When Fe2OCl4 [C2/m] is calculated with r2SCAN+U+rVV10, the largest atomic magnetic moment is 3.56 Bohr magnetons, the magnetic polarization J is 0.00 T and the energy advantage of parallel spin alignment over the best alternative arrangement is -191 meV per magnetic atom.
When LiNi2O4 spinel is calculated with DFT-r2SCAN, the degree of current spin polarization (negative when minority-spin dominated) is 0.0 %.
When K2TeI6 [P2_1/c] is calculated with DFT-HSE06, the calculated E_g (direct) is 2.44 eV.
When NaLiSi3O7 [C222_1] is calculated with DFT-r2SCAN, the density is 2.51 g/cm³, the ΔE vs. competing phases is 40 meV/atom and the atomisation energy per atom is 5.85 eV/atom.
When Tm2Pt2In [P4/mbm] is calculated with DFT-PBE, the ΔE_f is -1.10 eV/atom.
We ran DFT-HSE06 on BaZnGeO4 [P6_3] and found that its net spin moment is 0.00 Bohr magnetons per atom.
When Lu3O4Cl [Cm] is calculated with DFT-HSE06, the atomic volume is 15.0 Å^3/atom.
We ran DFT-PBE on Sc2IrPd [Fm-3m] and found that its ΔE_f is -0.98 eV/atom.
When KH2PO4 [Fdd2] is calculated with DFT-HSE06, the calculated VBM–CBM gap is 7.25 eV. Experiment gives KH2PO4 (I-42d) an optical gap of 7.0 eV (approximate one-photon absorption edge).
We ran DFT-PBE on YWC2 [P6_3/mmc] and found that its density is 9.49 g/cm³, its atomisation energy per atom is 7.22 eV/atom and its DOS at the Fermi level is 0.34 per eV per atom.
We ran DFT-r2SCAN on Th4Ni3Ir [P2_1/m] (no spin) and found that its ΔE_f is -0.55 eV/atom.
When Bi4NiCoO8 [P4/n] is calculated with r2SCAN+U, the density is 8.53 g/cm³ and the ΔE vs. competing phases is 42 meV/atom.